| formula | symmetry | system | method | remark | result |
|---|---|---|---|---|---|
| lead zirconate titanate 50/50 (Pb2ZrTiO6) | R3m | antimony substituting for titanium (Sb_Ti) | DD-RSH-CAM | this charge state isn't settled | distance from the Sb atom to its nearest neighbour, O (charge +1) 1.96 Å; displacement of the Sb atom from the lattice site (charge +1) 0.13 Å; distance from the Sb atom to its nearest neighbour, O (charge 0) 1.95 Å; displacement of the Sb atom from the lattice site (charge 0) 0.12 Å; distance from the Sb atom to its nearest neighbour, O (charge -1) 2.03 Å; displacement of the Sb atom from the lattice site (charge -1) 0.14 Å |
| non-crystalline HfO2 with 6.7 surface OH groups per square nanometer | - | reaction O-H* + GeH4 → O-GeH3* + H2, 1.19 nm² surface unit cell, gas-phase pressure of 10 Pa | transition-state theory on r2SCAN+rVV10 | this method missed its lab check on sticking probabilities; one patch of a glass that a learned potential made | log10 of the net rate per site in s⁻¹, ignoring competing reactions (150 °C) -13.0; log10 of the net rate per site in s⁻¹, ignoring competing reactions (250 °C) -10.4; log10 of the net rate per site in s⁻¹, ignoring competing reactions (350 °C) -8.6; log10 of the net rate per site in s⁻¹, ignoring competing reactions (450 °C) -7.3 |
| 2H-molybdenum(IV) sulfide | P63/mmc | hydrogen interstitial defect (H_i), 2H structure, cell fixed at measured values, net charge +1, local symmetry C_3v | HSE06 | - | bond length H-S (at the defect) 1.361 Å |
| bare Mo(110) | - | reaction [C6H5N]H* + SiH2(NEt2)2 → [C6H5N]SiH2(NEt2)* + HNEt2 (SiH2(NEt2)2 = bis(diethylamino)silane) at a full inhibitor layer of aniline (bound by aniline → C6H6N* + ½ H2; 2.6 per nm²), 1.54 nm² cell, gas at 10 Pa | transition-state theory on rev-vdW-DF2//r2SCAN+rVV10 | not checked against measurements; an unconfirmed saddle; with estimated vibrations | Arrhenius activation energy of the reaction from the adsorbed state (250 °C) 1.58 eV; log10 of the rate constant of the reaction from the adsorbed state in s⁻¹ (250 °C) -3.5; log10 of the reverse rate constant in s⁻¹ (250 °C) 2.4; log10 of the reaction probability per collision (250 °C) -17.0 |
| inward diffusion of F at the Si-terminated TaSi2(10-12) surface | - | 1.0 F atoms/nm², from its most stable site up to 2.15 Å deep to that 2.15 to 4.3 Å deep | RPBE + harmonic transition-state theory on rescaled rev-vdW-DF2 geometries and vibrations | not checked against measurements; a host atom moved far off its site; the saddle leads to a state with a displaced host atom | log10 of the rate constant in s⁻¹ (200 °C) 0.4; log10 of the rate constant in s⁻¹ (300 °C) 2.5; log10 of the rate constant in s⁻¹ (400 °C) 4.1 |
| gas-phase reaction [SrMe2]2 → 2 SrMe2 | - | - | CCSD(T)//PBE0-D3(BJ) | not checked against measurements | dissociation enthalpy at 298 K 240.5 kJ/mol |
| layered hexagonal Al0.75Sc0.25N doped with 8.33 cat% B, held flat | - | εxx = εyy = +3% referred to the wurtzite phase's (0001) plane, one SQS realization, Al32Sc12B4N48 | HSE06 on r2SCAN+rVV10 geometries | not checked against measurements | highest filled level relative to the wurtzite film's (aligned at the anions) 0.33 eV; lowest empty level relative to the wurtzite film's (aligned at the anions) 0.02 eV |
| aqueous [Fe(C6H5O7)(H2O)3] | - | octahedral, sextet, ligand bound by 1 alcohol O and 2 carboxyl O, protonated at carboxyl O; ligand, in any protonation state: citrate | B3LYP-D4/C-PCM with 12 explicit outer waters | - | mean bond length from Fe to the ligand's alcohol O 1.954 Å; mean bond length from Fe to the ligand's carboxyl O 2.010 Å; mean bond length from Fe to water 2.074 Å; number of hydrogen bonds donated to the outer waters 6; number of hydrogen bonds accepted from the outer waters 6 |
| AlMe3 adsorbed on bare tetragonal SrTiO3(001), TiO2-ended | - | molecular adsorption, coverage 0.83 nm⁻² | r2SCAN+rVV10 | not checked against measurements; the real surface's reconstruction is left out; counts from the monomer, though the vapour can be largely dimers; at best metastable, as a reacted form is lower in r2SCAN+rVV10 | adsorption energy (negative if bound) -2.46 eV |
| gaseous MgCl(NCO)⁺ | - | doublet, cation of: chloro(isocyanato)magnesium | ωB97X-D3(BJ) | - | zero-point energy 0.353 eV; lowest harmonic wavenumber 34 cm-1; highest harmonic wavenumber 1938 cm-1 |
| Cu2O(100) with 5.6 bridging OH per nm² (a model of copper's native oxide) | - | reaction C3H9OSi* + H2O → C3H10OSi + OH* at a full inhibitor layer of (dimethylamino)trimethylsilane (bound by SiMe3(NMe2) + H* → SiC3H9* + C2H7N; 2.8 per nm²), 1.43 nm² cell, gas at 10 Pa | transition-state theory on r2SCAN+rVV10 | this method missed its lab check on layers' densities and losses; no saddle was found | log10 of the reaction probability per collision (250 °C) -6.6 |
| an O vacancy with added N near the interface of amorphous Al2O3 on bixbyite In2O3(001) | - | 0.1 Å into the amorphous Al2O3 from interface 1 | HSE06 | one site in one model; a metastable level; includes a wider rearrangement of the stack; this method missed its lab check | transition level above valence band of bixbyite In2O3 (+1/0) 2.27 eV |
| aqueous cleavage of the Si-O bond of Si(OSiH3)F2-OSiH3 (a cluster model of SiO2) by water (helped by NH4⁺) | - | 3 additional explicit water molecules, 1 M etchant, associative mechanism | ωB97M-V/C-PCM//B3LYP-D4 | this method missed its lab check; in ωB97M-V/SMD it lies below a neighboring minimum, so is no barrier from that side | Gibbs energy of the third transition state relative to the separated reactants (H transfer, 25 °C) 60.5 kJ/mol |
| gaseous Ga(vinyl)⁺ | - | doublet, cation of: vinylgallium | ωB97X-D3(BJ) | - | Hirshfeld charge on the Ga atom 0.79 e; Hirshfeld charge on the vinyl ligand 0.21 e; Hirshfeld spin population on the Ga atom 0.56; Hirshfeld spin population on the vinyl ligand 0.44 |
| aluminium arsenide (AlAs) | - | lanthanum substituting for aluminum (La_Al) | HSE06 | - | highest stable charge 1 e; lowest stable charge 0.00 e |
| CoSi | P213 | Si on Co's site paired with one Co vacancy | r2SCAN + transition-state theory with r2SCAN vibrations | this method missed its lab check on diffusion in compounds | log10 of the defect's own diffusion coefficient in cm²/s at 300 °C -31.0 |